[DFT-PBEsol] 1T-tantalum disulphide, -1% [1-100] uniaxial strain: mean density of states in a window of roughly ±0.2 eV centred on EF = 0.457 states/eV per atom, mean Fermi velocity ⟨vF⟩ = 5.689 10⁵ m/s
[DFT-PBE] tetragonal Co6NbTa [P4/mmm, tetragonal], under biaxial strain of -2.4% in the (100) plane: mean density of states in a window of roughly ±0.2 eV centred on EF = 1.029 states/eV per atom, E_strained − E_unstrained = 18.50 meV per atom, ⟨σ∥⟩ (tension positive) = -10.30 GPa
[DFT (r2SCAN)] tetragonal ErNbO4 (erbium orthoniobate) [I-4m2, tetragonal], under biaxial strain of +2% in the (001) plane (remark: doubtful: the average over energy may be far from the value at the Fermi level itself, and can even change the other way): mean density of states in a window of roughly ±0.2 eV centred on EF = 0.918 states/eV per atom
[DFT-PBEsol] SnPbSi [C2/m]: mean density of states in a window of roughly ±0.2 eV centred on EF = 0.400 states/eV per atom
[WC] hexagonal NbScSb2Cl2 [P-6m2, hexagonal]: mean density of states in a window of roughly ±0.2 eV centred on EF = 0.768 states/eV per atom
[DFT-PBE] tetragonal Hf2N (dihafnium nitride) [P42/mnm, tetragonal], under biaxial strain of -2.4% in the (110) plane: mean density of states in a window of roughly ±0.2 eV centred on EF = 0.403 states/eV per atom
[PBE+D3(BJ)] trigonal Mo3LiS6 [P-3m1, trigonal]: mean density of states in a window of roughly ±0.2 eV centred on EF = 0.555 states/eV per atom
[LAK] L10-ordered GaMn, under biaxial strain of +1% in the (001) plane: mean density of states in a window of roughly ±0.2 eV centred on EF = 0.602 states/eV per atom, mean Fermi velocity ⟨vF⟩ = 4.915 10⁵ m/s, spin polarization near the Fermi level = -11.39 %, largest local spin magnetic moment μ_spin = 3.158 Bohr magnetons
[DFT-PBE] rhombohedral ZrHgH6 [R-3m, rhombohedral]: mean density of states in a window of roughly ±0.2 eV centred on EF = 0.204 states/eV per atom
[PBE+D3] AlBSb2 [R3m]: mean density of states in a window of roughly ±0.2 eV centred on EF = 0.038 states/eV per atom
[DFT (r2SCAN)] orthorhombic Mg3HgAg2Y3 [Amm2, orthorhombic]: mean density of states in a window of roughly ±0.2 eV centred on EF = 0.971 states/eV per atom
[DFT-PBEsol] orthorhombic NiCoFe2 [Cmcm, orthorhombic], in the unit cell of Fe2CoPd: mean density of states in a window of roughly ±0.2 eV centred on EF = 0.956 states/eV per atom, spin polarization near the Fermi level = -67.99 %, largest local spin magnetic moment μ_spin = 2.824 Bohr magnetons
[DFT-PBE] hexagonal Zr2SrBaSe6 [P-6m2, hexagonal], in the unit cell of BaSrZr2S6: mean density of states in a window of roughly ±0.2 eV centred on EF = 0.253 states/eV per atom
[DFT (LDA)] tetragonal AgNiCoTi [P4mm, tetragonal]: mean density of states in a window of roughly ±0.2 eV centred on EF = 0.362 states/eV per atom, mean Fermi velocity ⟨vF⟩ = 2.430 10⁵ m/s, largest local spin magnetic moment μ_spin = 0.000 Bohr magnetons
[DFT (r2SCAN)] BiRuO3 [P4mm]: mean density of states in a window of roughly ±0.2 eV centred on EF = 0.458 states/eV per atom
[DFT (r2SCAN)] monoclinic NiCo2FeB2 [Cm, monoclinic]: mean density of states in a window of roughly ±0.2 eV centred on EF = 0.680 states/eV per atom, spin polarization near the Fermi level = -66.81 %, largest local spin magnetic moment μ_spin = 2.461 Bohr magnetons
[PBE+D3(BJ)] tetragonal CuS (copper(II) sulphide) [P42/mmc, tetragonal]: mean density of states in a window of roughly ±0.2 eV centred on EF = 0.400 states/eV per atom, mean Fermi velocity ⟨vF⟩ = 6.098 10⁵ m/s
[DFT (r2SCAN)] CsCl-type RuTi, 2 GPa: mean density of states in a window of roughly ±0.2 eV centred on EF = 0.233 states/eV per atom, mean Fermi velocity ⟨vF⟩ = 7.042 10⁵ m/s
[LAK] cubic NiLi [Pm-3m, cubic] (remark: doubtful): mean density of states in a window of roughly ±0.2 eV centred on EF = 0.672 states/eV per atom
[revTPSS] orthorhombic AlW [Cmmm, orthorhombic]: mean density of states in a window of roughly ±0.2 eV centred on EF = 0.444 states/eV per atom
[r²SCAN+rVV10] cubic GaCu2Ag [F-43m, cubic]: mean density of states in a window of roughly ±0.2 eV centred on EF = 0.255 states/eV per atom, mean Fermi velocity ⟨vF⟩ = 12.71 10⁵ m/s
[DFT (r2SCAN)] Nd2CuO4-type PdLa2O4, 4 GPa (remark: doubtful): mean density of states in a window of roughly ±0.2 eV centred on EF = 0.258 states/eV per atom
[DFT-PBEsol] YHfRu2 [P4/mmm], -3.6% biaxial strain in the (001) plane: mean density of states in a window of roughly ±0.2 eV centred on EF = 0.431 states/eV per atom, mean Fermi velocity ⟨vF⟩ = 6.482 10⁵ m/s
[DFT-PBE] orthorhombic Al3GaAu2 [Pmmm, orthorhombic], in the unit cell of Cu2GaAl3: mean density of states in a window of roughly ±0.2 eV centred on EF = 0.287 states/eV per atom
[SCAN] InGaNAs [R3m]: mean density of states in a window of roughly ±0.2 eV centred on EF = 0.090 states/eV per atom
[DFT (LDA)] VOCl (vanadium oxymonochloride), two-dimensional structure, +2.4% equibiaxial in-plane strain: mean density of states in a window of roughly ±0.2 eV centred on EF = 0.838 states/eV per atom, spin polarization near the Fermi level = 92.50 %, largest local spin magnetic moment μ_spin = 1.478 Bohr magnetons
[DFT-PBE] HfTiTe4 [P-3m1]: mean density of states in a window of roughly ±0.2 eV centred on EF = 0.393 states/eV per atom
[PW91] CoSe [P63/mmc]: mean density of states in a window of roughly ±0.2 eV centred on EF = 0.964 states/eV per atom, mean Fermi velocity ⟨vF⟩ = 3.271 10⁵ m/s, spin polarization near the Fermi level = 3.49 %
[DFT-PBEsol] hexagonal Ni2OS [P-6m2, hexagonal], 10 GPa: mean density of states in a window of roughly ±0.2 eV centred on EF = 0.517 states/eV per atom
[AM05] tetragonal Al4ZnPd [I422, tetragonal], under biaxial strain of -1.2% in the (100) plane: mean density of states in a window of roughly ±0.2 eV centred on EF = 0.354 states/eV per atom
[DFT (LDA)] tetragonal TiNbPb2O6 [P4/mmm, tetragonal]: mean density of states in a window of roughly ±0.2 eV centred on EF = 0.229 states/eV per atom
[DFT (LDA)] orthorhombic In3Ni [Immm, orthorhombic]: mean density of states in a window of roughly ±0.2 eV centred on EF = 0.427 states/eV per atom, mean Fermi velocity ⟨vF⟩ = 8.884 10⁵ m/s